DFT results

A C atom (bonded to 3 Si at 1.75 to 1.78 Å; 2.9 Å from the defect's centre; 1.0 Å into the 4H-SiC from the interface) at a C vacancy (charge 0; 2.2 Å into the 4H-SiC from the interface) in a stack of SiO₂/4H-SiC(112̄0) interface was studied in hybrid DFT (HSE06) (remark: one small model of the interface; atoms move off their sites), where its ground-state intrinsic atomic orbital charge q_IAO of C equals -1.25 e.